[PBE0-D3(BJ)//ωB97X-D3(BJ)] reaction OsI2(g) + e⁻ → OsI⁺(g) + I(g) + 2e⁻ (remark: not checked against measurements; includes a large, rough spin-orbit shift): thermodynamic energy threshold E_thr at 0 K = 11.21 eV
[RPBE on r²SCAN geometries] Nb2N (P-31m), Nb migration by the vacancy mechanism, self-diffusion (remark: not checked against measurements; activation energies built on it missed their lab check): migration energy in the (001) plane = 3.00 eV, upper limit on the migration energy for diffusion in all three dimensions = 3.61 eV
[transition-state theory on r²SCAN+rVV10] methylated amorphous SiO2 with 2.8 Si-CH3/nm² and 1.4 OH/nm² (model of SiOCH), bis(cyclopentadienyl)cobalt adsorbed on a full inhibitor layer of bis(dimethylamino)dimethylsilane (bound by SiMe2(NMe2)2 + H* → SiC4H12N* + C2H7N; 0.7 per nm²), slab cell with a surface area of 1.45 nm² (remark: not checked against measurements; one patch of a glass that a learned potential made; the slab may have a lower form; with estimated vibrations): activation energy of non-dissociative desorption at 250 °C (Arrhenius) = 0.49 eV, log₁₀ of the Arrhenius prefactor for desorption of the intact molecule, in s⁻¹, at 250 °C = 16.2, lg(k_des/s⁻¹), molecular desorption, T = 150 °C = 10.3, lg(k_des/s⁻¹), molecular desorption, T = 250 °C = 11.4, lg(k_des/s⁻¹), molecular desorption, T = 350 °C = 12.2
[PBEsol] SrTiO3 with the perovskite structure, (110) film at +0.5% biaxial strain, space group Cc, pseudocubic axes a ≤ b, single domain at 0 K and fixed strain (remark: the same calculation in r2SCAN+rVV10 missed its lab check; a very soft mode makes the permittivity uncertain normal to the film; functionals disagree over twofold along one direction; functionals disagree on how polar it is; the cell is polar, so this may be a frozen ferroelectric's response; omits the quantum motion that keeps real SrTiO3 non-polar): directionally averaged static relative permittivity ε_r = 220, static out-of-plane permittivity = 214, static relative permittivity along the a axis = 255, zero-frequency dielectric constant for E ∥ b = 261, static relative permittivity along the c axis = 146
[PBEsol] Be-doped rutile TiO2 with 1 Be replacing Ti and 2 interstitial H per 16 formula units, energetically most favorable arrangement found, stress-free (P1), referred to the ideal rutile cell with a ≤ b (remark: not checked against measurements; the rutile cell is partly reconstructed; the rutile cell can't hold a distortion that may lower it; the cell is polar, so this may be a frozen ferroelectric's response; undoped rutile TiO2 comes out much too soft; includes local shifts around the defects): ionic polarisation using formal charges = 15.2 μC/cm2
[transition-state theory on r²SCAN+rVV10] bare Ru(0001) slab, reaction Hf(NMe2)4 → C8H23HfN4* + H* (by C-H scission; Hf(NMe2)4 = tetrakis(dimethylamido)hafnium) at a full inhibitor layer of methoxytrimethylsilane (bound by SiMe3(OMe) → SiC4H11O* + ½ H2; 2.5 per nm²), surface cell area 1.57 nm², p = 10 Pa (remark: not checked against measurements; assumes that the H is carried off; with estimated vibrations): log10 of the net rate per site in s⁻¹ at 150 °C, for this reaction in the absence of competing ones = -7.3, log10 of the net rate per site in s⁻¹ at 250 °C, for this reaction in the absence of competing ones = -7.2, log10 of the net rate per site in s⁻¹ at 350 °C, for this reaction in the absence of competing ones = -7.1
[r²SCAN-D4//PBE0-D3(BJ)] gas-phase reaction Sn(OtBu)4 + H2O → Sn(OH)(OtBu)3 + tBuOH (remark: not checked against measurements; the saddle lies below the separated products; the barrier from the reactants' complex may be much higher): one-step activation enthalpy at 298 K relative to the separated reactants = -4.5 kJ/mol
[r²SCAN] α-Al2O3, complex of a H interstitial defect and a H interstitial defect, charge 0, Ci symmetry, local vibrational mode: the 2nd highest of 5, mainly a rattling of the whole H2 molecule: wave number within the harmonic approximation = 1269 1/cm, ω_harm (H → D at both defect H sites) = 942 1/cm